Task: estimate the PBEsol result for gallium replacing gold at the 60-degree (1/2)⟨110⟩ dislocation in gold (Au) (space group Fm-3m) (b = 1/2⟨110⟩, ξ ∥ ⟨110⟩, (111) glide plane, defect repeated periodically every 8.7 Å along the line).
Answer: distance between Ga and its closest neighboring atom at the core 2.64 angstrom, Löwdin atomic charge of Ga at the dislocation core -1.08 e, core-centre distance of the minimum-energy site 6.1 angstrom and ΔV/V (Voronoi) of its most favorable site in the clean core 0.0 %

Task: estimate the r2SCAN result for interstitial Ga at the 30° Shockley partial in Si (space group Fd-3m) (Burgers vector 1/6⟨112⟩, line along ⟨110⟩, glide plane (111), core structure: glide set, with its core atoms paired along the line, one defect per 15.4 Å of line).
Answer: dNN(Ga) at the dislocation core, q = +1 2.64 angstrom, Löwdin charge on Ga at the dislocation core in charge state +1 0.09 e, distance of the lowest-energy site from the dislocation core centre, charge state +1 0.5 angstrom and excess Voronoi volume of its most stable site in the clean dislocation core, for charge state +1 5.3 %